Computed values

single rhenium atom on the (111) face of copper by r²SCAN+rVV10 → d_min(adatom–Cu) at the lowest-energy adsorption site 2.47 Å, height above the topmost atom of the clean surface at the most stable adsorption site 1.94 Å, Bader charge at the preferred adsorption site 0.16 e, abs(m_s) of the adatom from Hirshfeld partitioning, lowest-energy adsorption site 4.05 μB, ΔE_hcp-fcc 0.009 eV